Simulation summary

When Al2 Co2 Pt1 Ti1 (space group Amm2) (on the lattice of TiCo2NiAl2) is calculated with DFT (r2SCAN), the near-Fermi-level density of states (DOS, window half-width ≈ 0.2 eV) is 0.293 states/eV per atom, the spin polarization P close to the Fermi level is 75.84 % and the largest local magnetic moment (spin contribution) is 1.109 Bohr magnetons.
When O6 Pb2 Ru1 Ta1 (space group P4/mmm) (at 5 GPa) is calculated with r2SCAN+SOC, the near-Fermi-level density of states (DOS, window half-width ≈ 0.2 eV) is 0.210 states/eV per atom, the largest local magnetic moment (spin contribution) is 0.769 Bohr magnetons and the largest orbital moment magnitude on any atom is 0.029 Bohr magnetons.
We ran HSE06+D3(BJ) on Pt3 S3 Se1 Te2 (space group P3m1) and found that its near-Fermi-level density of states (DOS, window half-width ≈ 0.2 eV) is 0.107 states/eV per atom.
We ran DFT (PBEsol) on Fe6 Mn1 Pd1 (space group Pmm2) and found that its near-Fermi-level density of states (DOS, window half-width ≈ 0.2 eV) is 1.141 states/eV per atom, its spin polarization P close to the Fermi level is 9.10 % and its largest local magnetic moment (spin contribution) is 2.713 Bohr magnetons.
When Co1 Fe1 Pt2 (space group Pmmm) is calculated with DFT (r2SCAN), the near-Fermi-level density of states (DOS, window half-width ≈ 0.2 eV) is 0.616 states/eV per atom, the ⟨vF⟩ is 4.535 10⁵ m/s, the spin polarization P close to the Fermi level is -54.84 % and the largest local magnetic moment (spin contribution) is 3.246 Bohr magnetons.
We ran hybrid DFT (HSE06) on Bi1 Er1 Zr1 (space group P4/nmm) (remark: doubtful) and found that its near-Fermi-level density of states (DOS, window half-width ≈ 0.2 eV) is 1.237 states/eV per atom.
When Ba1 Fe1 La1 O6 Ta1 (space group I-4) (-2.4% uniaxial strain along [100], other dimensions held) is calculated with r2SCAN-L, the near-Fermi-level density of states (DOS, window half-width ≈ 0.2 eV) is 0.148 states/eV per atom, the spin polarization P close to the Fermi level is -100 % and the largest local magnetic moment (spin contribution) is 3.548 Bohr magnetons.
We ran r2SCAN-L on Co2 Cr1 (space group Cmcm) (+1% biaxial strain in the (001) plane) and found that its near-Fermi-level density of states (DOS, window half-width ≈ 0.2 eV) is 1.157 states/eV per atom.
When Nb1 Ru2 Zn1 (space group Fm-3m) is calculated with HSEsol, the near-Fermi-level density of states (DOS, window half-width ≈ 0.2 eV) is 0.622 states/eV per atom, the ⟨vF⟩ is 4.604 10⁵ m/s, the G_Hill is 103.7 GPa, the VRH-averaged elastic modulus E is 274.4 GPa, the elastic stiffness constant C11 is 365.9 GPa and the elastic stiffness constant C12 is 204.4 GPa.
We ran DFT (r2SCAN) on Nb1 Rh6 Ta1 (space group P4/mmm) and found that its near-Fermi-level density of states (DOS, window half-width ≈ 0.2 eV) is 0.490 states/eV per atom.
We ran DFT (r2SCAN) on Mn3 Ru1 Ti4 (space group Pmmm) (remark: doubtful) and found that its near-Fermi-level density of states (DOS, window half-width ≈ 0.2 eV) is 0.707 states/eV per atom, its spin polarization P close to the Fermi level is -70.01 % and its largest local magnetic moment (spin contribution) is 1.540 Bohr magnetons.
When Ge1 Sn2 Ti3 Zr3 (space group P-62m) is calculated with optB88-vdW, the near-Fermi-level density of states (DOS, window half-width ≈ 0.2 eV) is 0.575 states/eV per atom.
We ran DFT (r2SCAN) on Ag1 Sb1 Sn2 (space group R-3m) (-0.5% biaxial strain in the (0001) plane) and found that its near-Fermi-level density of states (DOS, window half-width ≈ 0.2 eV) is 0.389 states/eV per atom, its ⟨vF⟩ is 10.18 10⁵ m/s, its E_strained − E_unstrained is 0.214 meV atom⁻¹ and its mean in-plane normal stress in the tension-positive convention is -0.231 GPa.
When Co3 Mn2 Ni2 Pt1 (space group Pmm2) is calculated with r2SCAN+rVV10, the near-Fermi-level density of states (DOS, window half-width ≈ 0.2 eV) is 0.588 states/eV per atom, the spin polarization P close to the Fermi level is -46.37 % and the largest local magnetic moment (spin contribution) is 3.660 Bohr magnetons.
When Au3 In2 Pd1 (space group P3m1) is calculated with v2-sregTM, the near-Fermi-level density of states (DOS, window half-width ≈ 0.2 eV) is 0.315 states/eV per atom.
When Fe3Al5 (space group P4/mmm) is calculated with rMS-RPBEl (remark: doubtful: the average over energy may be far from the value at the Fermi level itself, and can even change the other way), the near-Fermi-level density of states (DOS, window half-width ≈ 0.2 eV) is 0.477 states/eV per atom.
When TiVS3Se (space group Pm) is calculated with DFT-LDA, the near-Fermi-level density of states (DOS, window half-width ≈ 0.2 eV) is 0.674 states/eV per atom, the spin polarization P close to the Fermi level is 23.23 % and the largest local magnetic moment (spin contribution) is 0.415 Bohr magnetons.
We ran hybrid DFT (HSE06) on Y3Sb2Te (space group P-3m1) and found that its near-Fermi-level density of states (DOS, window half-width ≈ 0.2 eV) is 0.275 states/eV per atom, its G_Hill is 39.39 GPa, its VRH-averaged elastic modulus E is 97.96 GPa, its elastic stiffness constant C11 is 114.3 GPa, its elastic stiffness constant C12 is 32.34 GPa and its elastic stiffness constant C13 is 45.53 GPa.
When Cu2PbSe2Te (space group Imm2) is calculated with hybrid DFT (HSE06), the near-Fermi-level density of states (DOS, window half-width ≈ 0.2 eV) is 0.281 states/eV per atom.
When Pt2 Se3 Te3 Zr1 (space group P3m1) is calculated with r2SCAN+D3(BJ), the near-Fermi-level density of states (DOS, window half-width ≈ 0.2 eV) is 0.210 states/eV per atom, the G_Hill is 28.83 GPa, the VRH-averaged elastic modulus E is 70.73 GPa, the elastic stiffness constant C11 is 135.0 GPa, the elastic stiffness constant C12 is 37.93 GPa and the elastic stiffness constant C13 is 23.99 GPa.
We ran DFT (PBEsol) on Al1 Cu4 Li1 (space group C2/m) (-1% uniaxial strain along [001]) and found that its near-Fermi-level density of states (DOS, window half-width ≈ 0.2 eV) is 0.296 states/eV per atom, its E_strained − E_unstrained is 0.477 meV atom⁻¹ and its uniaxial stress σ (positive in tension) is -1.201 GPa.
We ran LDA+SOC on Cu3 Fe1 Hf4 (space group Pmmm) and found that its near-Fermi-level density of states (DOS, window half-width ≈ 0.2 eV) is 0.945 states/eV per atom.
When Ca6Cd2N (space group Fm-3m) (+1% biaxial strain in the (111) plane) is calculated with BEEF-vdW, the near-Fermi-level density of states (DOS, window half-width ≈ 0.2 eV) is 0.808 states/eV per atom, the E_strained − E_unstrained is 1.079 meV atom⁻¹ and the mean in-plane normal stress in the tension-positive convention is 0.628 GPa.
We ran rev-vdW-DF2 on S2 Se4 Ti2 W1 (space group P3m1) (on the lattice of WMo2S2Se4) and found that its near-Fermi-level density of states (DOS, window half-width ≈ 0.2 eV) is 0.305 states/eV per atom.